{"compound": "B in Si(001) under +3% strain exposed to As at Δμ_As = −0.41 eV", "method": "DFT-r2SCAN", "chemical potential for surface clearing [eV]": -0.896, "average surface stress [N/m]": 2.00, "distance to the nearest phase transition [eV]": 0.42, "segregation energy E_seg [eV]": -0.256}